Calculated properties

SiC (F-43m), Cu on Si's site at the C core of the 90° Shockley partial, Burgers vector 1/6⟨112⟩, line along ⟨110⟩, glide plane (111), core structure: glide set, with the double-period reconstruction, one defect per 12.3 Å of line
functional: r2SCAN
nearest-neighbor distance of Cu in bulk, q = 0: 2.00 Å
Löwdin atomic charge on Cu in the bulk (q = 0): 1.11 e
Hirshfeld moment on the Cu atom in the bulk crystal (q = 0): 0.74 μ_B
relaxation volume in the bulk, charge state 0: 3.1 Å3

zinc selenide (ZnSe) (F-43m, #216), Cu_i at the 30° Zn-core Shockley partial, Burgers vector 1/6⟨112⟩, line along ⟨110⟩, glide plane (111), core structure: glide set, unreconstructed, one defect per 16.0 Å of line
functional: r2SCAN
nearest-neighbor distance of Cu in bulk, q = +1: 2.49 Å
Löwdin atomic charge on Cu in the bulk (q = +1): 0.60 e